Computed values

[rev-vdW-DF2 with HSE06 band edges] InAl3P4 (P-43m), Sc_Al center, chemically ordered alloy, elemental reservoirs (Δμi = 0 for all species) (remark: not checked against measurements): formation energy for EF in the middle of the band gap = -0.23 eV, stable charge state q at midgap EF = 0.00 e
[r2SCAN] Al_i migration along the (11-22) twin boundary of WC-structure TaN (remark: not checked against measurements; some host atoms leave their sites in the lowest form): [1-100] migration barrier = 2.65 eV, [11-2-3] migration barrier = 0.81 eV, migration barrier along the easiest direction, referenced to bulk = -1.92 eV, migration barrier in the easiest direction minus the bulk's, plus the segregation energy = -11.36 eV
[r2SCAN] amorphous In-Zn-O with In:Zn = 5:1, In atom (bonded to 5 O; 2.61 Å from the defect) at interstitial H (charge -1; as a hydroxyl; nearest metals In at 2.5 Å, In at 2.5 Å, In at 2.6 Å, In at 2.9 Å and In at 2.9 Å) (remark: such values missed their lab check, which had only other elements; a learned potential made the glass; the structure isn't a minimum in HSE06; it may ionize in a larger cell; metals trap two of the electrons, and in HSE06 such forms are almost never as stable as charge +1; includes a lasting rearrangement of the glass): quadrupole coupling constant C_Q of ¹¹⁵In = -371 MHz, EFG asymmetry parameter η = 0.74
[HISS] Cl occupying the oxygen site in amorphous 4:1:1 In-Ga-Zn oxide, on the site of a host O formerly bound to In (2.12 Å), In (2.15 Å), In (2.17 Å) and In (2.20 Å) (remark: a learned potential made the glass; not checked against measurements; one site in one model; includes a lasting rearrangement of the glass): incorporation energy of ½Cl2 into the O vacancy (initial charge 0, final charge +1, Fermi energy at the CBM, negative if exothermic) = -2.38 eV, incorporation energy of ½Cl2 into the O vacancy (initial charge +2, final charge +1, Fermi energy at the CBM, negative if exothermic) = -1.35 eV
[PBEsol on HSE06 geometries] gallium nitride (GaN), Nb_Ga center, charge +1, spin 1/2, about C1 symmetry, nucleus: Ga with 4 N at 1.93 to 1.98 Å, 3.16 Å from the atom with the most spin (remark: the isotropic part lacks core polarization): Fermi contact term for ⁶⁹Ga = 93.3 MHz, axial hyperfine coupling constant b of ⁶⁹Ga (with A∥ = a + 2b) = 2.72 MHz
[HSE06] magnesium oxide (MgO), Ga_Mg–V_Mg complex, charge-state-specific ground-state geometry (remark: the supercell may bias an open shell's anisotropy; not checked against measurements): minimum dE_f/dε over defect orientations for biaxial tensile strain in the (001) plane, charge state 0 = -23 meV/%, max. slope of formation energy vs. (001) biaxial tensile strain across orientational variants of the defect, charge 0 = 19 meV/%, rate of change of the formation energy with uniaxial-stress tensile strain along [110], q = 0, lowest value over orientations = -11 meV/%, strain sensitivity of the defect formation energy under [110] uniaxial tensile stress, signed maximum over orientations (q = 0) = 22 meV/%
[HSE06] wurtzite AlN (P63mc), B on Al's site next to B on Al's site, charge +1, spin 1/2, about C1 symmetry, nucleus: B with 3 N at 1.52 Å, part of the defect, 2.84 Å from the atom with the most spin (remark: in a test radical the isotropic part was over 25% off the all-electron value): smallest-magnitude principal value of the ¹¹B hyperfine tensor = -0.58 MHz, principal ¹¹B hyperfine coupling constant with the second-largest absolute value = -0.68 MHz, largest-magnitude principal value of A(¹¹B) = 1.69 MHz, core-polarization contribution to the ¹¹B isotropic hyperfine coupling constant = 0.57 MHz
[PBEsol] otherwise H-covered Si0.25Ge0.75(001)-2×1, band of the rock of BH2 bonded to two Si (mixed with the twist of BH2 bonded to two Si; one mode per cell) at the reacting site after the step B2H6(g) → BH3* + BH3(g) (at the two atoms of one dimer (bare Si and bare Si)), 2.5 nm² cell (remark: the product may have lower forms): harmonic vibrational frequency = 538 cm^-1
[r2SCAN+rVV10] unpassivated Cu(111) surface, reaction F* + SiMe3* → SiMe3F (ligand's removal by a reducing agent's fragment; following SiMe3F → SiMe3* + F*; the grafted Si is bonded to three Cu of the surface), 0.88 nm² supercell (remark: not checked against measurements): reaction energy ΔEr to the isolated products = -0.30 eV, energy change of reaction up to the adsorbed products = -0.78 eV, energy cost of desorbing the gaseous product from the surface = 0.48 eV
[r2SCAN] 3C-SiC (space group F-43m) doped with 1.5×10²¹ cm⁻³ Mn occupying 3.12% of the Si sites, neutral dopants on a regular lattice, r2SCAN cell of the dopant-free crystal, SOC off (remark: not checked against measurements): average energy of the spin-minority Mn d-derived level within the conduction band, referenced to the valence-band maximum = 2.94 eV, onset of the minority-spin Mn d-derived conduction-band states above the VBM = 2.30 eV, maximum energy of the minority-spin Mn d level within the conduction band above the VBM = 3.97 eV, occupancy of the minority-spin Mn d level in the conduction band = 0.0 %, percentage of the minority-spin Mn d level in the conduction band residing on the Mn atom = 66 %
[HSE06] β-silicon nitride, Ta_Si center (remark: spin-orbit coupling matters here, and is left out; less sure for a partly filled d or f shell; the host's gap may be too narrow; this method missed its lab check): (-/3-) level relative to the valence band maximum = 4.87 eV, (-/3-) level's depth below the conduction band minimum = 0.90 eV
[r2SCAN] amorphous InGaZnO_x (In/Ga/Zn molar ratio 1/3/6), O atom (bonded to 2 Ga and 1 Zn; 2.73 Å from the defect) at an O vacancy holding one H (charge +1; as H on metal; the missing O was bonded to 2 Ga and 1 Zn; nearest metals Ga at 1.8 Å, Ga at 1.8 Å, Zn at 2.6 Å, Zn at 3.2 Å and Ga at 3.4 Å) (remark: such values missed their lab check; a learned potential made the glass): C_Q(¹⁷O) = 4.94 MHz, EFG asymmetry parameter η = 0.27